Crystal & Symmetry & Case & Method & Remark & Result & expt. \\
\hline
LiZnCl$_{3}$ & P$\bar{1}$ & non-spin-polarized & r²SCAN+rVV10 & - & cell volume per atom 22.3 A^3/atom & - \\
Sb$_{2}$OF$_{8}$ & P2/c & (10$\bar{2}$) surface & r²SCAN+rVV10 & may be polar & surface formation energy 0.32 J/m² & - \\
SrAl$_{2}$Sb$_{2}$O$_{7}$ & R32 & (10$\bar{1}$4) surface & DFT-r2SCAN & - & surface formation energy 0.94 J/m² & - \\
Lu$_{2}$CoAl$_{4}$Ge$_{2}$ & I4/mmm & - & DFT-r2SCAN & - & cell volume per atom 17.6 A^3/atom & - \\
BaSnO$_{2}$ & P2$_{1}$/c & (010) surface & r²SCAN+rVV10 & - & E$_{vac}$ − E$_{CBM}$ (semilocal DFT) 1.90 eV; ionization potential (semilocal DFT) 3.60 eV & - \\
Yb$_{5}$Si$_{3}$ & P6$_{3}$/mcm & - & DFT-r2SCAN & - & elongation of the equilibrium crystal habit 1; flatness of the crystal's equilibrium form 1.26; area-averaged γ of the equilibrium crystal shape (ECS) 0.98 J/m²; nanoparticle formation energy (size 5 nm) -0.411 eV atom⁻¹; area fraction of {0001} facets in the Wulff shape 4.9 % & - \\
Y$_{3}$Ag$_{4}$Sb(SO$_{4}$)$_{8}$ & Cm & non-spin-polarized & r²SCANh & - & cell volume per atom 14.6 A^3/atom & - \\
γ-silicon nitride & Fd$\bar{3}$m & - & HSE06 with spin-orbit coupling where it matters, over all directions & - & m$_{e}$* 0.40 mₑ & Si3N4 (amorphous): electron mass = 0.5 m_e (film, approximate value) \\
ilmenite-type TiSnO$_{3}$ & R$\bar{3}$ & - & DFT-HSE06 & - & calculated smallest direct gap 2.65 eV & - \\
Pr$_{2}$GeS & P4/mmm & - & a search for surface states (r²SCAN, from the crystal's gap and with no slab) & with no slab calculated; 4f levels left out & calculated surface electronic gap from a semilocal exchange-correlation functional 0.00 eV & - \\
Sc5ZrN6 & C2/m & - & DFT-r2SCAN & - & magnetization M 0.00 Bohr magnetons per atom & - \\
X2-LSO & - & - & DFT-r2SCAN & - & theoretical density 7.42 g/cc; energy above the lowest-energy combination of other phases -10 meV per atom; cohesive energy per atom 7.06 eV atom⁻¹ & density = 7.4 g/cm³ (Ce-activated scintillator) \\